DFT results

[r²SCAN + T-matrix and Boltzmann transport] 4H-SiC (No. 186), W interstitial, 4H, charge q = 0, isotropic average (remark: this method missed its lab check): lattice heat conductivity for 1 × 10¹⁷ defects per cubic centimetre at room temperature = 422 W/m-K, phononic thermal conductivity at room temperature with 1 × 10¹⁸ defects per cubic centimeter = 378 W/m-K, phonon thermal conductivity at room temperature and a defect density of 1 × 10¹⁹ cm⁻³ = 252 W/m-K, lattice thermal conductivity at room temperature for a defect concentration of 1 × 10²⁰ cm⁻³ = 100 W/m-K